Simulation summary

Mn2SeSO8 (Amm2)
functional: LDA
remark: doubtful: it includes the strain energy of another functional's geometry
enthalpy of formation: -1.37 eV per atom

trigonal Li2FCl (P3m1, trigonal), (11-20) face, 7.1 Å thick film
functional: r²SCAN
VBM depth below vacuum: 7.57 eV

monoclinic palladium nickel tin germanide (Pd4Ni2Sn2Ge) (Pm, monoclinic)
functional: PBEsol
volume: 15.3 Å³ per atom

cubic Laves phase NaAu2, neutral antisite Na on the Au sublattice, Na-rich environment, 24 atoms per supercell
functional: PBE
defect formation energy: -0.18 eV

tetragonal strontium palladium arsenide (SrPd2As2) (P4/nmm, tetragonal)
functional: PET-OMAD-S (machine-learned potential)
volume: 19.6 Å³ per atom

trigonal ordered Ga0.5Al0.5N (P3m1, trigonal), neutral vacant Al site, 36-atom supercell, elemental reference states
functional: PW91
remark: doubtful: it includes the strain energy of another functional's geometry
defect formation energy: 8.92 eV

monoclinic In2GaAlSb3As (Cm, monoclinic)
functional: PET-OMAD-S (machine-learned potential)
v_L (polycrystal): 3.832 km/s
polycrystalline transverse sound velocity: 2.075 km/s
elastic Debye temperature θ_D: 221.9 K

zinc-blende GaBi, (110) face, 6.7 Å thick film
functional: PBEsol
surface energy: 0.44 J/m²

Si3Ge2Sn (P3m1), neutral H interstitial, 24-atom cell, from the pure elements
functional: PBE
remark: doubtful: it includes the strain energy of another functional's geometry
defect formation energy: 1.27 eV

rhombohedral zirconium vanadium tungsten carbide (ZrVWC2) (R3m, rhombohedral), (11-20) face, 7.7 Å thick film
functional: PBEsol
work function: 3.56 eV

hexagonal Ca3SSe2 (P-6m2, hexagonal), (11-20) face, 4.1 Å thick film
functional: PET-OMat-S (machine-learned potential)
surface energy: 0.54 J/m²

β-GaAlO3 (C2/m, monoclinic)
functional: PBE
lattice parameter along the a axis: 12.16 Å
lattice constant b: 2.992 Å
c lattice constant: 5.785 Å
lattice parameter β (conventional cell): 104.3 deg

rhombohedral sodium mercury phosphide (Na4HgP2) (R-3m, rhombohedral), C substituting for P, 1 out of 8
functional: PBEsol
net spin magnetic moment per cell: 1 μ_B
highest spin magnetic moment among all atomic sites: 0.349 μ_B

Cu, substitutional Pb, 1 out of 27
functional: LDA
density of states N(E) averaged over approximately E_F ± 0.4 eV: 0.297 states/eV per atom

monoclinic titanium vanadium cobalt silicide (TiVCo2Si2) (P21/m, monoclinic), (010) face, 3.6 Å thick film
functional: PBE
work function: 4.63 eV

tetragonal ordered SrTe0.5S0.5 (P4/mmm, tetragonal)
functional: PBEsol
crystallographic density D_x: 4.394 g/cm³
average distance from each atom to its closest neighbor: 3.162 Å
average distance between Te and its 6 nearest neighbours: 3.163 Å
average distance between S and its 6 nearest neighbours: 3.163 Å

Zr2PtNiSn2 (R3m), neutral Ni-on-Sn antisite (10-fold site), 24-atom cell, from the pure elements
functional: PBEsol
defect formation energy: 3.54 eV

monoclinic ordered Cd0.5Mg0.5Cl2 (C2/m, monoclinic), two-dimensional crystal, 5-layer-thick film
functional: LDA
VBM depth below vacuum: 7.99 eV

2H-AlP, neutral vacant P site, supercell size: 36 atoms
functional: LDA
remark: doubtful
net spin magnetic moment per cell: 0.201 μ_B
highest spin magnetic moment among all atomic sites: 0.043 μ_B

NbW3S5Se3 (Cm), neutral Se-on-S antisite (site 2 of 5), 24-atom cell, from the pure elements
functional: rev-vdW-DF2
remark: doubtful: it includes the strain energy of another functional's geometry
defect formation energy: 0.73 eV

monoclinic cadmium magnesium zinc oxide (CdMgZn2O4) (Pm, monoclinic)
functional: MACE-MPA-0 (machine-learned potential)
Voigt–Reuss–Hill shear modulus: 31.98 GPa
E_VRH: 87.31 GPa
frequency of the highest optical mode at Γ in the computed cell: 526.0 cm-1
ΔE_mix vs. Pm CdZn3O4 and Pm CdMg3O4: -2.083 meV per atom
Poisson's ratio (Voigt–Reuss–Hill average): 0.365
v_L (polycrystal): 5.413 km/s

tetragonal potassium thallium iodide (KTlI2) (P4/mmm, tetragonal), (110) face, 6.1 Å thick film
functional: PET-OMat-S (machine-learned potential)
surface energy: 0.08 J/m²

CuInSe2 (P3m1)
functional: PBE
lattice parameter along the a axis: 4.148 Å
c lattice constant: 6.853 Å

wurtzite GaP (P63mc), (11-20) surface, 5.7 Å film
functional: rSCAN
VBM depth below vacuum: 5.97 eV
lab value: GaP (F-43m): ionisation energy = 5.86 eV

tetragonal tin fluoride (SnF4) (I4/mmm, tetragonal), two-dimensional crystal, 1-layer-thick film
functional: rev-vdW-DF2
VBM depth below vacuum: 10.84 eV

orthorhombic ordered W0.5Mo0.5Se2 (Pmma, orthorhombic), two-dimensional crystal, 1-layer-thick film
functional: PBE+D3(BJ)
cleavage energy: 0.56 J/m²

Fe3Co2Pt (P2/m), (100) surface, 6.3 Å film
functional: PBE
work function: 4.90 eV

AlInGa2S6 (R3)
functional: PBEsol
hole effective mass (harmonic mean over directions): 0.606 mₑ
Voigt–Reuss–Hill shear modulus: 34.67 GPa
E_VRH: 92.68 GPa
frequency of the highest optical mode at Γ in the computed cell: 377.0 cm-1
ΔE_mix vs. R3c InGaS3 and R3c AlGaS3: 1.581 meV per atom
Poisson's ratio (Voigt–Reuss–Hill average): 0.337

orthorhombic ordered In0.125Ga0.125Al0.75 (Immm, orthorhombic)
functional: PBEsol
density of states N(E) averaged over approximately E_F ± 0.4 eV: 0.405 states/eV per atom
ΔE_mix vs. Cmmm GaAl3 and Cmmm InAl3: 8.286 meV per atom

monoclinic Hg3ZnSe2Te2 (Cm, monoclinic), (010) face, 6.6 Å thick film
functional: PBEsol
calculated direct gap E_g,dir: 0.884 eV

trigonal In2GaPAs2 (P3m1, trigonal), (11-20) face, 6.3 Å thick film
functional: r²SCAN
calculated direct gap E_g,dir: 1.043 eV

monoclinic barium sulfide (BaS2) (C2/c, monoclinic)
functional: PBE
average distance from S to the nearest atom: 2.122 Å